Calculated properties

Ta3RuN4 [P-3m1] (on the lattice of Mo3RuN4) was studied in HSE06 hybrid DFT, where its D(E) averaged from about 0.2 eV below to about 0.2 eV above EF equals 0.468 states/eV per atom. NaLa2TaO6 [P21/c] (+1% uniaxial strain along [100]) was studied in HISS, where its calculated min. direct gap equals 6.657 eV. Within GW (G0W0@HSE06), Mg₄KSb₃ [P4/mmm, No. 123] (at 2 GPa) is found to have a calculated bandgap of 1.20 eV. GaAl₃N₃Bi [P3m1, No. 156] was studied in HISS+SOC, where its calculated bandgap equals 0.00 eV. Within HSE06 hybrid DFT, BaCaZnIn [F-43m] is found to have a D(E) averaged from about 0.2 eV below to about 0.2 eV above EF of 0.570 states/eV per atom and a mean Fermi speed of 6.032 10⁵ m/s. SnSi7 [Pmm2] (at 0.5 GPa) was studied in r2SCAN meta-GGA (remark: without LO-TO splitting), where its highest optical phonon frequency at Γ equals 506 cm⁻¹. AlIn₂ScN₄ [R3m, No. 160] was studied in PET-MAD-S 1.6+D3(BJ) (machine-learned potential), where its Voigt–Reuss–Hill shear modulus equals 128.1 GPa, its Young's modulus (Voigt–Reuss–Hill average) equals 320.9 GPa, its elastic tensor component C11 equals 404.5 GPa, its elastic tensor component C12 equals 143.4 GPa, its elastic tensor component C13 equals 101.1 GPa and its elastic tensor component C33 equals 445.2 GPa. Within HSE06 hybrid DFT, Ir2In3 [P-3m1] is found to have a wavenumber of the lowest-lying optical phonon at the Brillouin zone centre (negative if imaginary) of 95.22 cm⁻¹.